Calculated properties

According to MACE-MPA-0 (machine-learned potential), Ge$_2$Si$_{11}$C (space group Imm2, orthorhombic) (+0.8% biaxial strain in the (100) plane) has a volume of 19.4 Å³ per atom.
At the DFT-PBEsol level, CuCo2CrO4 (space group C2/m) (+0.8% biaxial strain in the (001) plane) shows a longest distance from Cu to its first shell of neighbours of 1.883 Å and a strain normal to the (001) plane of -0.796 %.